Calculated properties

o-HfO2 (space group Pca21, no. 29) by GGA-PBEsol -> lattice constant a 5.205 Å, lattice constant b 4.998 Å, lattice constant c 5.021 Å, density 10.70 g/cm³, mean distance to the nearest neighbour 2.054 Å, shortest distance between two atoms 2.026 Å; vs experimental value: HfO2 (tetragonal, P42/nmc): density 10.01 g/cm³ (theoretical density)
ordered ZrSnS3.5Se0.5 (space group P3m1, no. 156), Ga at the Sn position (Ga_Sn) (site 2 of 2), substituted fraction x = 1/6 by r2SCAN+D3(BJ) -> lattice constant a 3.677 Å, lattice constant c 23.22 Å, mean distance from the doped site to its 6 nearest neighbours 2.485 Å, change in volume per atom -2.769 %